Computed values

compound & space group & system & method & remark & result \\
\hline
CF adsorbed on clean Si(100)-(2×2), primitive cell, buckled dimers & - & coverage 0.85 per nm², reacted: split into C (on Si) and F (on Si), 1 C-F bond opened & r2SCAN+rVV10 & this method missed its lab check; other products may be lower & reaction energy for chemisorption from the gas, with reaction at the surface (negative = exothermic) -5.87 eV \\
cobalt disilicide & No. 225 & randomly placed interstitial H atoms, defect-to-lattice-site ratio 5.8:100 & LDA on PBEsol geometries & - & density of states at the Fermi level 0.27 states/(eV atom) \\
Y substituting for Hf at the 180° domain wall on (010) in ferroelectric orthorhombic (Pca2_1) Hf$_{0.5}$Zr$_{0.5}$O$_{2}$ & - & tetragonal distortion pattern retained, polar layers in registry, cations ordered in alternating (001) planes, q = -1, defect at fractional coordinates (0, 0, 0) of the nonpolar parent, 53 Å² of wall per defect, wall migration without O atoms leaving their cation tetrahedra & LDA on r2SCAN+rVV10 geometries & not checked against measurements; uncorrected for its images' field, which can attract the wall & highest overall energy barrier for domain-wall motion past the defect in the easier direction 0.410 eV; highest overall energy barrier for domain-wall motion past the defect in the harder direction 0.541 eV \\
α-cristobalite SiO$_{2}$(101) with 4.9 Q³ silanols/nm² & - & C atom (in C12H31MoN4; bonded to 3 H and C; C-C 1.54 Å; one of 3 alike) of the adsorbed product of the step O-H* + Mo(NtBu)2(NMe2)2 → O-Mo(NtBu)(NHtBu)(NMe2)2*, adsorbed at an areal density of 0.61/nm² & HSE06 ΔSCF on r2SCAN+rVV10 geometries & its lab check passed, but had no case like this; the product may have lower forms & binding energy E$_{b}$ of the carbon 1s level with respect to the vacuum level of the surface without adsorbates (calibrated to one measured line) 290.83 eV \\
hydroxylated monoclinic ZrO2(-111), with 4.5 bridging OH per nm² & - & Cl atom (in Cl2HHfO; bonded to Hf) of the adsorbed product of the step O-HfCl3* + H2O → O-HfCl2(OH)* + HCl (earlier: HfCl4 binds at O-H and loses Cl as HCl), coverage 0.75 per nm² & r2SCAN on r2SCAN+rVV10 geometries & the product may have lower forms & ground-state partial charge on Cl from Bader analysis -0.68 e; net Bader charge of the core-ionized chlorine atom, core-hole charge included 0.09 e; extra electrons in the adsorbate's Bader volumes with the core hole relative to the ground state (overestimate of charge transfer) 0.23 \\
a-HfO$_{2}$ slab with 6.7 surface OH per nm² & - & reaction OH* + BuPO3H2 → O2P(OH)Bu* + H2O (BuPO3H2 = butylphosphonic acid), surface cell area 1.19 nm², p = 10 Pa & transition-state theory on rev-vdW-DF2//r2SCAN+rVV10 & this method missed its lab check on sticking probabilities; a higher saddle may lie on the way; a lower path may exist; one patch of a glass that a learned potential made; with estimated vibrations & Arrhenius parameter E$_{a}$ for the rate constant from the adsorbed state at 250 °C 0.16 eV; log10 of the forward rate constant from the adsorbed state (s⁻¹) at 250 °C 11.1; log10 of the backward rate constant (s⁻¹) at 250 °C 11.9; log10 of the reaction probability at 250 °C 0.0 \\
HF$_{2}$⁻-induced splitting of SiH$_{2}$(OH)-SnH$_{3}$ (SiGeSn model cluster) at its Si–Sn bond under aqueous conditions & - & explicit solvation by 3 extra waters, 1 molar etchant, direct channel, not via an adduct & r2SCAN-D4/SMD//B3LYP-D4 & this method missed its lab check & G(TS4) − G(separated reactants) at 25 °C (TS4 involving 2 H transfers) -6.2 kJ/mol; Gibbs free energy of the product complex relative to the separated reactants at 25 °C -82.1 kJ/mol \\
4H-SiC & P63mc & interstitial O next to interstitial O, 4H polytype, charge -2, atom: O with 1 C at 1.44 Å and 2 Si at 1.63 to 2.09 Å, part of the defect & r2SCAN ΔSCF & such values missed their lab check & O 1s core-level binding energy shift relative to substitutional O on the C site in charge state +2 -3.08 eV; O 1s initial-state CLS vs. O_C (q = +2) -3.75 eV; final-state screening term in ΔE$_{B}$(O 1s) relative to O_C(q = +2) 0.67 eV \\
one Rh-for-Si substitution 2.5 Å deep in tetragonal MoSi$_{2}$(112) with Si termination & - & - & r2SCAN+rVV10 on rescaled rev-vdW-DF2 geometries & the same calculation in rev-vdW-DF2 missed its lab check on pure metals & formation energy of substitutional Rh on the Si site (referenced to the elemental solids) 1.72 eV; energy of segregation from the corresponding site 4.4 Å deep to this site (negative if favorable) -0.88 eV \\
gaseous HfCl3(NSi2H6)⁻ & - & doublet, anion of: trichloro(disilylamido)hafnium & ωB97X-D3(BJ) & - & length of the shortest bond between central Hf and ligand Cl 2.425 Å; center-to-ligand d$_{max}$(Hf–Cl) 2.430 Å; Hf–N interatomic distance 2.096 Å; Cl-Hf-Cl bond angle (min.) 97 degrees; largest Cl–Hf–Cl bond angle 147 degrees; smallest Cl–Hf–N bond angle 91 degrees \\
the gas-phase dissociative electron attachment e⁻ + AlBr3(SMe2) → AlBr2(SMe2) + Br⁻ & - & - & ωB97M-V//ωB97X-D3(BJ) & not checked against measurements & 0 K thermochemical limit for the reaction 1.28 eV \\
free pair of neutral silicon and scandium atoms & - & lowest electronic state found, relative to the separated-atom limit & scalar-relativistic LDA & not checked against measurements & two-body interaction energy at 0.45 Å separation 902.4 eV; two-body interaction energy at 0.5 Å separation 669.7 eV; two-body interaction energy at 0.6 Å separation 398.4 eV; two-body interaction energy at 0.7 Å separation 258.4 eV; two-body interaction energy at 0.8 Å separation 174.7 eV; two-body interaction energy at 0.9 Å separation 114.5 eV \\
bare W(110) & - & reaction MoF6 → MoF5* + F* at a full inhibitor layer of trimethoxy(propyl)silane (bound by Si(nPr)(OMe)3 → SiC5H13O2* + CH2O* + ½ H2; 2.0 per nm²), 1.48 nm² cell & optB88-vdW//r2SCAN+rVV10 & not checked against measurements; from a constrained structure, not a true saddle; the inhibitors move aside, over an unknown barrier & transition-state energy relative to the separated reactants -2.42 eV; shift of the transition-state energy by the inhibitor, inhibited less uninhibited surface, each at its best site 0.29 eV \\
aqueous C2H4NO2⁻ & - & singlet; ligand, in any protonation state: glycinate & ωB97M-V/SMD//B3LYP-D4 with no outer waters & - & E(HOMO) -9.152 eV; E$_{LUMO}$ (possibly a diffuse state) 1.204 eV; solvation energy from a continuum solvent model -314.9 kJ/mol; dipole moment in the center-of-mass frame 8.14 D \\
amorphous In-Ga-Zn oxide (In:Ga:Zn = 1:3:6) & - & Zn atom (bonded to 3 O and 1 H; to 4 O without the defect; 1.84 Å from the defect) (the lower in coupling of 2 such) at an O vacancy holding one H (charge +1; as H on metal; the missing O was bonded to 1 Ga and 3 Zn; nearest metals Zn at 1.7 Å, Zn at 1.9 Å, Zn at 2.2 Å, Ga at 2.9 Å and Zn at 2.9 Å) & r2SCAN meta-GGA & such values missed their lab check; a learned potential made the glass & ⁶⁷Zn quadrupole coupling constant (C_Q) -21.0 MHz; η (EFG) 0.82 \\
fifth transition state in the aqueous cleavage of the Si-N bond of Si(NH2)3-NHSiH3 (a cluster model of silicon nitride) by H3PO4 with H3O⁺ & - & 3 further explicit waters, etchant at 1 mol/L, its parts already together, associative path; at this point: H transfer & B3LYP-D4/C-PCM & - & r(Si–N_leaving) 1.843 Å; absolute value of the imaginary frequency 554 cm^-1 \\
polar orthorhombic (Pca21) ZrO2 with Ba on 3.12% of the cation sites and compensating vacancies on 1.56% of the O sites & - & (001) film at +1% biaxial strain, one quasi-random Zr31BaO63 cell, single domain, axis 1 the long one and 3 along the polarization as counted from fluorite & DFT (PBEsol) & not checked against measurements & e33 -1.80 C m⁻²; e31 -2.10 C m⁻²; e32 -2.06 C m⁻²; e15 -0.41 C m⁻²; e24 0.61 C m⁻² \\
elementary step cyclo[CH(CH$_{2}$CH$_{3}$)CH$_{2}$CH$_{2}$CH$_{2}$CH$_{2}$]* ⟶ cyclo[C(CH$_{2}$CH$_{3}$)CH$_{2}$CH$_{2}$CH$_{2}$CH$_{2}$]* + H* on the Ru/Si-terminated (110) facet of RuSi in the CsCl structure & - & - & optB88-vdW//rev-vdW-DF2 & the same calculation in rev-vdW-DF2 missed its lab check & forward activation barrier from the adsorbed reactant 1.50 eV; saddle-point energy with respect to the gaseous reactant 0.66 eV \\
the gas-phase reaction MoO2Et2 → MoO2HEt + C2H4 & - & - & ωB97M-V//PBE0-D3(BJ) & not checked against measurements & ΔH(298 K) of reaction 120.1 kJ/mol; free energy change ΔG for the reaction at 298 K, 1 bar 79 kJ/mol; free energy change ΔG for the reaction at 500 K, 1 bar 50 kJ/mol; free energy change ΔG for the reaction at 700 K, 1 bar 21 kJ/mol \\
reaction SiH$_{2}$(OH)-SiH(SiH$_{3}$)$_{2}$ + HF$_{2}$⁻ (Si-Si cleavage, aqueous, Si cluster model) & - & 3 added explicit waters, c(etchant) = 1 mol/L, along the associative path & PBE0-D3(BJ)/SMD//B3LYP-D4 & this method missed its lab check & activation free energy at 25 °C (largest rise from the reactants or any earlier minimum) 56.4 kJ/mol; log₁₀(k$_{TST}$/s⁻¹) per bond (25 °C, [etchant] = 1 M) 2.9 \\
amorphous InGaZnO$_{4}$ surface with OH at an areal density of 6.9 nm⁻² & - & Sn atom (bonded to 4 N, and to O of the surface) of intact adsorbed Sn(NMe2)4, adsorbed at an areal density of 0.86/nm² & HSE06 ΔSCF on r2SCAN+rVV10 geometries & its lab check passed, but had no case like this; one small patch, and a learned potential made the glass; the surface is metastable, as it has a lower form; its calibration, in a metal, may not carry over; at best metastable, as a reacted form is lower & binding energy E$_{b}$ of the tin 3d5/2 level with respect to the vacuum level of the surface without adsorbates (calibrated to one measured line) 492.00 eV \\
(Ca, Ta) co-doped monoclinic ZrO$_{2}$ (P21/c) with 3.12% Ca and 6.25% Ta on the cation sites & - & zero stress, one Zr$_{29}$Ta$_{2}$CaO$_{64}$ special quasirandom structure (SQS) & r2SCAN+rVV10 & - & effective CN of O 3.4; average bond distance of O to its bonded neighbors 2.136 Å \\
isolated Cr atom on substrate-free 1H-WSe$_{2}$ single layer with a same-side Se vacancy pair on nearest-neighbour sites of the upper face & - & at the saddle point for penetration through the sheet & r2SCAN+rVV10 & - & ΔE$_{def}$(sheet) 3.95 eV \\
free pair of neutral argon and zirconium atoms & - & lowest unrestricted SCF solution located & scalar-relativistic MP2 & unlike r2SCAN's & excess of α over β electrons at an interatomic distance of 0.9 Å 0.00; excess of α over β electrons at an interatomic distance of 1 Å 0.00; excess of α over β electrons at an interatomic distance of 1.3 Å 2; excess of α over β electrons at an interatomic distance of 1.4 Å 2; excess of α over β electrons at an interatomic distance of 1.5 Å 2; excess of α over β electrons at an interatomic distance of 2.2 Å 2 \\
gas-phase ion-pair formation e⁻ + In(NHMe) → In⁺ + NHMe⁻ + e⁻ & - & - & CCSD(T)//ωB97X-D3(BJ) & not checked against measurements & 0 K thermochemical limit for the reaction 8.05 eV \\
gaseous InMeF2 & - & name: difluoro(methyl)indium & r2SCAN-D4//ωB97X-D3(BJ) & not checked against measurements & VIE 11.12 eV; adiabatic ionisation potential (AIP) 10.26 eV; E(neutral) − E(anion) with both at the neutral equilibrium geometry 0.38 eV; adiabatic electron affinity (AEA) 1.49 eV; negative-ion vertical detachment energy 2.38 eV \\
bare Ru(0001) & - & reaction Ru(PhEt)(Et-chd) → Ru(PhEt)* + Et-chd* (Ru(PhEt)(Et-chd) = (1-ethyl-1,4-cyclohexadiene)(ethylbenzene)ruthenium) at a full inhibitor layer of pyridine (bound by pyridine → pyridine*; 2.5 per nm²), less one molecule per cell,, 1.57 nm² cell, gas at 10 Pa & transition-state theory on r2SCAN+rVV10 & not checked against measurements; from a constrained structure, not a true saddle; the top may be a constrained point on the way into the layer; with estimated vibrations & Arrhenius parameter E$_{a}$ for the rate constant from the adsorbed state at 250 °C 0.65 eV; log₁₀ of the Arrhenius prefactor for the surface reaction starting from the adsorbed state, in s⁻¹, at 250 °C 13.1; log10 of the forward rate constant from the adsorbed state (s⁻¹) at 250 °C 6.8; log10 of the backward rate constant (s⁻¹) at 250 °C -1.5; log10 of the reaction probability at 250 °C 0.0 \\
sinoite (disilicon dinitride oxide) & - & tin dopant on a silicon site, overall spin moment 0 μB when the defect charge is 0, 1 μB when it is -1 & r2SCAN meta-GGA & one charge is never the lowest (negative U); such values missed their lab check & lattice relaxation energy in charge state 0, starting from the relaxed structure of charge state -1 1.71 eV; Huang–Rhys factor on the q = 0 potential energy surface, starting from the q = -1 structure 63; accepting-mode phonon energy ħΩ for charge state 0, along the 0/-1 configuration coordinate 24 meV; lattice relaxation energy in charge state -1, starting from the relaxed structure of charge state 0 1.48 eV; Huang–Rhys factor on the q = -1 potential energy surface, starting from the q = 0 structure 44; accepting-mode phonon energy ħΩ for charge state -1, along the 0/-1 configuration coordinate 29 meV \\
gaseous PH2 & - & name: phosphorus dihydride & ωB97X-D3(BJ) & - & phosphorus–hydrogen distance (centre to ligand) 1.420 Å; H–P–H angle 92 degrees \\
short-circuited Pt(001)/PbTiO$_{3}$(001)/Pt(001) capacitor with a tetragonal P4mm film & - & 21 cation planes thick, ending in TiO2, fcc Pt strained to fit the film, abrupt single-domain model & PBEsol with a finer k-mesh on r2SCAN+rVV10 geometries & the same calculation in r2SCAN+rVV10 missed its lab check; a band edge may be pinned at the Fermi level; includes any change in the interface's bonding & n-type Schottky barrier for P away from the electrode relative to P toward it 0.47 eV \\
the gas-phase dissociative electron attachment e⁻ + HfCl(OH)3 → Hf(OH)3⁻ + Cl & - & - & CCSD(T)//ωB97X-D3(BJ) & not checked against measurements & 0 K thermochemical limit for the reaction 4.80 eV \\
1T-PtSe$_{2}$ (monolayer, free-standing), defect: Na adatom & - & - & r2SCAN+rVV10 & depends on the cell's size; not checked against measurements & defect formation energy in the neutral charge state, with the Na chemical potential set by bcc Na -0.66 eV \\